crystal & space group & system & functional & remark & result \\
\hline
Al3PAsSb & Imm2 & - & PBEsol & doubtful & mean electron mass 0.33 m_e \\
Sn2GeSi & R3m & +1.5% (0001) biaxial strain & PET-OMAD-S (machine-learned potential) & - & energy relative to the unstrained cell 4.386 meV/atom; mean in-plane stress, positive in tension 1.642 GPa \\
Sn2CuAuNi4 & Amm2 & - & SevenNet-l3i5 (machine-learned potential) & - & lowest optical phonon at the zone centre (negative if imaginary) 56.93 cm⁻¹ \\
TaNaN2 & I-42d & - & PBE0-1/3 & - & calculated smallest direct gap 5.127 eV \\
Al4InP3As2 & R3m & under 1.5 GPa & HSE06 & - & volume 22.1 Å³/atom \\
Zr3HfO8 & P2/m & - & r2SCAN & without LO-TO splitting & top optical phonon 785 cm-1 \\
SiN2 & Pa-3 & +1.2% biaxial strain in the (001) plane & HSE06 & - & calculated band gap 6.60 eV \\
Zn3CuTe4 & P-43m & - & PBEsol & - & lowest optical phonon at the zone centre (negative if imaginary) 55.04 cm⁻¹ \\
AuLa2LiO2Se2 & P-4m2 & - & PBEsol & - & energy of formation -2.21 eV/atom \\
ZrLu3 & Pm-3m & - & SOGGA & without LO-TO splitting & top optical phonon 135 cm-1 \\
Al3PSb2 & P3m1 & - & GW (G₀W₀@r²SCAN) & - & calculated band gap 0.98 eV \\
Be2PbS3 & P-3m1 & - & r2SCAN & - & energy of formation -0.48 eV/atom \\
In2CuAg & I4/mmm & - & PBEsol & - & energy of formation 0.10 eV/atom \\
TiZrSi & I4/mmm & - & HISS & - & lowest optical phonon at the zone centre (negative if imaginary) 149.1 cm⁻¹ \\
Na2SiSO6 & R3 & - & PBEsol & - & static permittivity 8.0 \\
Ag2MgGeSe4 & I-42m & - & LDA & - & lowest optical phonon at the zone centre (negative if imaginary) 15.63 cm⁻¹ \\
MgB2GeN4 & I-42m & under 4 GPa & HSE06+BSE & - & refractive index at 589 nm with excitons 2.306 \\
Cu2Na4PSb & Amm2 & - & PET-OMat-S (machine-learned potential) & - & lowest optical phonon at the zone centre (negative if imaginary) 77.87 cm⁻¹ \\
PtZr2S4Se2 & P3m1 & - & HSE06+D3(BJ) & without LO-TO splitting & top optical phonon 364 cm-1 \\
SnZn6O8 & Fm-3m & - & optPBE-vdW & without LO-TO splitting & top optical phonon 561 cm-1 \\
Al3Ir & Pm-3n & - & rVV10 & - & density of states within about 0.2 eV of the Fermi level 0.201 states/eV per atom \\
FeB-type TiSi & - & -0.5% (001) biaxial strain & r2SCAN & - & density of states within about 0.2 eV of the Fermi level 0.276 states/eV per atom; energy relative to the unstrained cell 0.816 meV/atom; mean in-plane stress, positive in tension -1.713 GPa \\
ZnAuCsTe2 & Cmme & - & HSE06 & without LO-TO splitting & top optical phonon 191 cm-1 \\
D019 GaFe3 & - & -0.8% axial strain in the [0001] direction & PET-OMat-S (machine-learned potential) & without LO-TO splitting & top optical phonon 283 cm-1 \\